DFT results

| compound | space group | case | functional | remark | defect formation enthalpy ΔH_f [eV] |
|---|---|---|---|---|---|
| CaPd2Ag4 | I4/mmm | neutral Pd-on-Ag antisite, 28-atom cell, from the pure elements | DFT-r2SCAN | - | -0.3 |
| SnGaZr₄N₂ | #187 | neutral Zr self-interstitial, pure-element reservoirs, 32-atom supercell | MACE-MPA-0 (machine-learned potential) | - | 1.1 |
| ZrTaC2 | P3m1 | neutral Zr-on-Ta antisite (site 1 of 3), 36-atom cell, from the pure elements | MS-PBEl | doubtful: it includes the strain energy of another functional's geometry | -0.8 |
| PdPtMg₂ | #65 | neutral Pd antisite on the Pt site, pure-element reservoirs, 32-atom supercell | PET-OMat-S (machine-learned potential) | - | 0.3 |